At the r2SCAN level, InGaP2 in P-421m (2 + 2 superlattice) shows a hole mass (harmonic mean over directions) of 0.292 m_e.
At the PET-OMat-S (machine-learned potential) level, MgMnSe2 in P4/mmm (1/1 superlattice) (remark: not the ground state) shows a bulk modulus of 59 GPa.
At the MS-B86bl level, YCu2Ni2In in P-4m2 (2 + 2 superlattice) shows a density of states within about 0.4 eV of the Fermi level of 0.641 states/eV per atom.
According to PET-MAD-S 1.6 (machine-learned potential), Cs2Al2BiAsH2 in P3m1 (1 + 1 superlattice) has a volume of 27.4 Å³/atom.